Compound & Space group & Case & Method & Remark & Result \\
\hline
gas-phase reaction Si(nBu)(NMe2)3 → SiH(NMe2)3 + C4H8 & - & C4H8: 1-butene & ωB97M-V//PBE0-D3(BJ) & not checked against measurements & enthalpy of activation at 298 K (one step) 336.0 kJ mol⁻¹; one-step Gibbs energy of the transition state relative to the reactants at 298 K and 1 bar 343 kJ mol⁻¹; one-step Gibbs energy of the transition state relative to the reactants at 500 K and 1 bar 346 kJ mol⁻¹; one-step Gibbs energy of the transition state relative to the reactants at 700 K and 1 bar 348 kJ mol⁻¹ \\
[SiO(OH)$_3$]- in aqueous media & - & singlet tetrahedral complex & ωB97M-V/SMD//B3LYP-D4 with 12 explicit outer waters & - & avg. total IAO charge on outer H₂O -0.25 e \\
amorphous In-Zn oxide (In:Zn = 1:3) & - & O atom (bonded to 1 In and 3 Zn; 2.74 Å from the defect) at interstitial H (charge -1; as H on metal; nearest metals Zn at 1.6 Å, Zn at 1.9 Å, In at 2.7 Å, Zn at 2.9 Å and Zn at 2.9 Å) & DFT-r2SCAN & such values missed their lab check; a learned potential made the glass; usually not the lowest form at this charge; includes a lasting rearrangement of the glass & ¹⁷O quadrupole coupling constant (C_Q) -2.87 MHz; EFG tensor asymmetry 0.36 \\
monoclinic hafnium zirconium oxide HfZrO$_4$ & Pc, No. 7 & defect pair of an aluminum substitutional on hafnium and a vacancy on the oxygen sublattice, polar orthorhombic phase, Hf and Zr in alternate (001) planes, charge 0, spin 1/2, on the O site with 2 Hf and 2 Zr at a mean 2.19 Å, about C1 symmetry, nucleus: Zr with 6 O at 2.04 to 2.28 Å, 3.45 Å from the atom with the most spin & r2SCAN on HSE06 geometries & hardly checked against measurements for such a metal; much of the isotropic part may be the PAW potential's error; the isotropic part is numerically unsure by about 3 MHz; the orbital term is left out, and may be large; the isotropic part lacks core polarization; in a test radical the isotropic part was over 25% off the all-electron value & isotropic component of the ⁹¹Zr hyperfine tensor -7.22 MHz \\
O$_3$-adsorbed hydroxylated m-HfO$_2$ (001) surface, 7.6 bridging OH groups/nm² & - & molecular adsorbate, areal density 0.95 nm⁻² & r2SCAN+rVV10 & not checked against measurements & E$_{ad}$ (negative values indicate attraction to the surface) -0.72 eV \\
the reaction Co(EtCp)* + O* → Co* + cyclo[C(CH2CH3)(O)CHCHCHCH]* on Co(0001) & - & - & rev-vdW-DF2 & this method missed its lab check; a lower path, on which other bonds change too, may exist & activation energy E$_a$ (reference: reactants adsorbed separately) 2.00 eV \\
neutral O atom interacting with a neutral Se atom in vacuum & - & pair energy minus the sum of the isolated-atom energies, lowest state found & scalar-relativistic MP2 & not checked against measurements & energy relative to the separated atoms at R = 1 Å 33.97 eV; energy relative to the separated atoms at R = 1.1 Å 16.16 eV; energy relative to the separated atoms at R = 1.2 Å 5.920 eV; energy relative to the separated atoms at R = 1.3 Å 0.200 eV; energy relative to the separated atoms at R = 1.4 Å -2.831 eV; energy relative to the separated atoms at R = 1.5 Å -4.273 eV \\
pseudomorphic aluminum on niobium (100) & - & - & r2SCAN+rVV10 & this method missed its lab check on wetting & energy per atom to add ML 1, referenced to strain-free bulk metal (negative if wetting) -1.29 eV; differential formation energy per atom of monolayer 2 (reference: unstrained bulk metal) 0.27 eV; differential formation energy per atom of monolayer 3 (reference: unstrained bulk metal) -0.13 eV; Δγ for the first monolayer, bulk-metal reference -1.91 J/m²; cohesive energy per atom of the first monolayer on the substrate, including film–substrate bonding, vs. free atoms (positive = bound) 5.03 eV; E$_{buried}$ − E$_{overlayer}$ per film atom, for the first monolayer under the top substrate layer 1.21 eV \\